Ru(0001), with a quarter layer of O in hcp hollows (2×2), gain peak (mostly the antisymmetric C-H stretch of CH3 bonded to N; the higher in wavenumber of 2 such) in the infrared difference spectrum (after less before, reacting groups only, field normal to the surface, 20 cm-1 line width) of the step Hf(NMe2)4 → Hf(NMe2)3* + NMe2*, cell covering 1.0 square nanometres by r2SCAN+rVV10 (remark: such values missed their lab check in r2SCAN+rVV10; the product may have lower forms) → harmonic frequency 3076 1/cm
monoclinic zirconium oxide, defect pair of silicon at the zirconium position and strontium at the zirconium position (SiZr–SrZr), charge -2, C1 symmetry, local vibrational mode: the 3rd highest of 3, mainly a stretch of O-Si by RPBE at r2SCAN's lattice (remark: its lab check passed, but had no case like this; the structure may be metastable in r2SCAN) → harmonic vibrational frequency 836 1/cm